Compound & Symmetry & Functional & G-modulus [GPa] & Young's modulus of elasticity [GPa] & Poisson's ratio & Mass per unit volume [g/cm^3] & Bulk modulus (K) [GPa] & Universal anisotropy \\
\hline
Y₂MnNi₄P₃ & P4̄m2, tetragonal & r2SCAN meta-GGA & 68.6 & 178 & 0.30 & 6.48 & 147 & 0.29 \\
AgScCr2O7 & C2 & r2SCAN+U & 32.7 & 88.3 & 0.35 & 4.14 & 95.3 & 1.1 \\
ScTaSi₂O₈ & I4̄m2, tetragonal & r2SCAN meta-GGA & 117 & 301 & 0.29 & 5.48 & 236 & 0.78 \\
Cu₅Zn₄Ga & P4/mmm, tetragonal & r2SCAN meta-GGA & 32.9 & 91.2 & 0.39 & 8.57 & 132 & 23 \\